First-principles data

HSE06-D3(BJ)//r2SCAN+rVV10 gives the reaction O-[C4H12NSi]* + Hf(MeCp)2Me(OMe) → O-Hf(MeCp)2(OMe)* + [C4H12NSi]Me (Hf(MeCp)2Me(OMe) = methoxo(methyl)bis(methylcyclopentadienyl)hafnium) at a full inhibitor layer of bis(dimethylamino)dimethylsilane (bound by SiMe2(NMe2)2 + H* → SiC4H12N* + C2H7N; 1.7 per nm²), less one molecule per cell, on non-crystalline HfO$_{2}$ with 6.7 surface OH groups per square nanometer (1.19 nm² supercell) (remark: not checked against measurements; an unconfirmed saddle; one patch of a glass that a learned potential made; other bonds change too) a transition-state energy (relative to the separated reactants) of 1.58 eV and an activation barrier (from the adsorbed state) of 3.24 eV. rev-vdW-DF2//r2SCAN+rVV10 gives the reaction O-H* + B2H6 → O-B2H5* + H2 on non-crystalline Al$_{2}$O$_{3}$ with 7.2 surface OH groups per square nanometer (1.11 nm² supercell) (remark: r2SCAN+rVV10 missed its lab check on barriers; a higher saddle may lie on the way; one patch of a glass that a learned potential made; other bonds change too; the slab has a lower form) a transition-state energy (relative to the separated reactants) of 0.31 eV.